Simulation summary

formula & space group & system & method & remark & result \\
\hline
gaseous Zn(allyl) & - & name: (allyl)zinc & binary-encounter-Bethe (BEB) theory on Hartree-Fock orbitals with an ωB97M-V threshold & not checked against measurements & maximum total electron-impact ionization cross section 11.0 Å²; energy of the electron-impact ionisation cross-section maximum 70 eV \\
Pt(MeCp)Me3 adsorbed on 4H-SiC(0001), with one OH on each top Si atom & - & adsorbed as the whole molecule, 1.02 per square nanometre & RPBE-D3//r²SCAN+rVV10 & not checked against measurements; an idealized termination & adsorption energy E$_{ads}$ (negative = exothermic) -0.61 eV \\
amorphous SiO2 with 4.1 OH per nm² & - & bis(cyclopentadienyl)dimethylhafnium adsorbed, 1.45 nm² cell & r²SCAN+rVV10 & one patch of a glass that a learned potential made; the slab has a lower form & closest C···H contact, C of the molecule to H of the surface 2.10 Å; total Bader charge of the adsorbed molecule 0.06 e \\
reaction Rh(acac)3(g) + 3/2 BH3(g) → Rh(s) + 3/2 BH2OC(CH3)(CHC(CH3)(O))(g) + 3/2 Hacac(g) & - & Hacac: acetylacetone (enol), acac: acetylacetonate & optB88-vdW//rev-vdW-DF2 & this method missed its lab check, putting depositions too far uphill & reaction energy from total electronic energies -3.08 eV; reaction free energy ΔG(T = 200 °C, p$_i$ = 1 bar for each gas) -3.56 eV; reaction free energy ΔG(T = 300 °C, p$_i$ = 1 bar for each gas) -3.67 eV; reaction free energy ΔG(T = 400 °C, p$_i$ = 1 bar for each gas) -3.78 eV \\
+2 charged peroxide defect (self-trapped holes) in amorphous InGaZnO$_4$ with a low density of 4.75 g cm⁻³ & - & on atoms within a few Å of an O site at the VBM, initially bonded to Zn (1.87 Å), In (2.08 Å) and In (2.10 Å), E$_F$ at the CBM, relative to the pristine film & DD-PBE0 & a learned potential made the glass; not checked against measurements, and a related check on crystals missed; one site in one model & E$_{form}$, charge state +2 4.99 eV \\
Al(CH$_3$)$_2$Cl$_2$* + RuCl(CO)$_3$* → Ru(CH$_3$)Cl(CO)$_3$* + Al(CH$_3$)Cl$_2$* on RuAl(100) (Al termination) & - & - & harmonic transition-state theory on optB88-vdW//rev-vdW-DF2 & the same calculation in rev-vdW-DF2 missed its lab check on barriers & log10 k$_{fwd}$ (s⁻¹ per site, unit coverages) at 200 °C -5.5; log10 k$_{fwd}$ (s⁻¹ per site, unit coverages) at 300 °C -2.1; log10 k$_{fwd}$ (s⁻¹ per site, unit coverages) at 400 °C 0.3; log10 of the reverse rate coefficient in s⁻¹ per surface site at 300 °C, for unit coverages of the reacting species 1.8 \\
cerium-doped Hf$_{0.5}$Zr$_{0.5}$O$_2$ in the polar Pca2_1 phase, Ce on 6.25% of cation sites & - & (111) epitaxial film, biaxial strain of +1%, alloy modelled by one Hf$_{15}$Zr$_{15}$Ce$_2$O$_{64}$ SQS, spatially uniform switching by oxygen transit through the metal planes, via Pbcm & LDA & the same calculation in r2SCAN+rVV10 missed its lab check; real films switch at far lower fields & forward intrinsic coercive field (maximum-slope estimate from the switching path) 16.9 MV/cm; intrinsic E$_c$ from the steepest slope of the path (backward) 17.3 MV/cm \\
monoclinic ZrO2 & P21/c & As on O's site, charge +1, on the O site with 3 Zr at 2.05 to 2.16 Å & r²SCAN & such values missed their lab check, which had only other elements & initial-state Zr 3d core-level binding-energy shift relative to the perfect crystal (single atom 2.4 Å from the defect center, lower value of the 2 inequivalent sites at that distance) -0.24 eV; initial-state ΔE$_B$(Zr 3d) w.r.t. perfect crystal (one atom at r = 2.4 Å from defect center, higher-valued of 2 site types at this r) -0.09 eV; initial-state Zr 3d core-level binding energy shift relative to the pristine crystal for an atom 2.5 Å from the defect center 0.39 eV; initial-state Zr 3d core-level binding energy shift relative to the pristine crystal for an atom 3.2 Å from the defect center 0.02 eV; initial-state Zr 3d core-level binding energy shift relative to the pristine crystal for an atom 4.4 Å from the defect center 0.34 eV \\
Ga-doped polar orthorhombic Hf$_{0.75}$Zr$_{0.25}$O$_2$ (Pca2₁) with Ga on 6.25% of cation sites and charge-compensating vacancies on 1.56% of O sites & - & fully relaxed, single Hf$_{23}$Zr$_7$Ga$_2$O$_{63}$ SQS & r²SCAN+rVV10 & - & effective coordination number around O 3.3; average bond length of O 2.118 Å \\
In-Ga-O in the amorphous phase (In:Ga at. ratio 1:2) & - & O atom (of a hydroxyl; neighbours Ga at 1.87 Å (which has 4 O), In at 2.17 Å (6 O); H at 1.016 Å; 1.02 Å from the defect) at interstitial H (charge +1; as a hydroxyl; nearest metals Ga at 2.3 Å, In at 2.5 Å, Ga at 2.7 Å, Ga at 2.8 Å and In at 3.1 Å) & HSE06 on r²SCAN geometries & such values missed their lab check; a learned potential made the glass & ¹⁷O NMR quadrupolar coupling parameter C_Q 4.26 MHz; η$_Q$ 0.66 \\
hydrogenated amorphous silicon carbonitride (a-SiCN:H, 21 at.% H, Si$_{46}$N$_{32}$C$_{26}$H$_{28}$ cell) & - & reaction Si-C + NH3 → Si-NH2 + H-C of one molecule with one Si-C bond, averaged over 3 representative bonds & rev-vdW-DF2 on r²SCAN+rVV10 geometries & the same calculation in r2SCAN+rVV10 missed its lab check on reaction energies; the glass is a bond-switching model; this glass's gap and easiest reactions may be those of defects; many such bonds gave no path & E(product) − E(empty glass) − E(free molecule) 0.65 eV \\
cleavage of the Ge–Si bond by aqueous OH⁻ in the Ge(SiH$_3$)(OH)$_2$-SiH$_3$ cluster model of SiGe & - & plus 3 explicit H2O, etchant conc. 1 M, proceeding associatively & LC-ωPBE-D3(BJ)/SMD//B3LYP-D4 & this method missed its lab check; the change with temperature is unreliable; ωB97M-V's barriers for Ge and SiGe are far above those from measured etch rates & base-10 logarithm of the per-bond Eyring rate in s⁻¹ at 80 °C and an etchant concentration of 1 mol L⁻¹ -2.0 \\
coincidence interface of NiAl(110) with Ta-terminated WC-type TaN(0001) & - & 13:20 coincidence cell, rotation angle 16.1°, TaN strained by 1.5% and -0.6% & RPBE & the same calculation in r2SCAN missed its lab check; an idealized interface & adhesion energy 3.55 J/m2 \\
monoclinic HfO$_2$ & - & oxygen monovacancy paired with an indium-on-hafnium substitution, charge -2, spin 1/2, on the O site with 3 Hf at a mean 2.08 Å, about C1 symmetry, nucleus: Hf with 7 O at 2.05 to 2.23 Å, 3.42 Å from the atom with the most spin & DD-PBE0 on HSE06 geometries & - & local spin population from Voronoi analysis 0.013 electrons \\
gas-phase reaction NbBr3 → NbBr2 + Br & - & - & CCSD(T)//PBE0-D3(BJ) & not checked against measurements & enthalpy change for the reaction at 298 K 350.4 kJ mol⁻¹ \\
amorphous Al2O3 with 7.2 OH per nm² & - & tricarbonyl(cycloheptatriene)molybdenum adsorbed on a full inhibitor layer of butylphosphonic acid (bound by BuPO3H2 + OH* → PC4H10O3* + H2O; 5.4 per nm²), 1.11 nm² cell & transition-state theory on HSE06-D3(BJ)//r²SCAN+rVV10 & not checked against measurements; one patch of a glass that a learned potential made; the reference layer relaxed to a lower form; the slab has a lower form; with estimated vibrations & Arrhenius activation energy for molecular desorption (250 °C) 0.60 eV; log10 of the molecular desorption rate constant in s⁻¹ at 150 °C 10.7; log10 of the molecular desorption rate constant in s⁻¹ at 250 °C 12.1; log10 of the molecular desorption rate constant in s⁻¹ at 350 °C 13.0 \\